With DFT (r2SCAN), we obtain for manganese on a cadmium site at a coherent twin boundary (CTB) on (111) in cadmium telluride in F-43m (ortho-twin, in the 0 charge state) (remark: not checked against measurements) a segregation energy at the site closest to the fault plane (negative = bound) of -0.001 eV and a change in fault energy per 1% of sites, estimated for a dilute random solid solution of 0.0 mJ/m². Calculations on substitutional Pb on the Si site at the (6,2) double Shockley stacking fault on the (0001) plane in silicon carbide in P6_3mc (4H polytype, Zhdanov notation read towards the Si face, charge state 0) with HSE06 on r2SCAN geometries (VASP) (remark: not checked against measurements) yield a ΔE_seg = E(site nearest fault plane) − E(bulk hexagonal site) of 0.043 eV and a segregation energy at the most stable site near the fault (relative to the bulk hexagonal site, negative if bound) of 0.042 eV.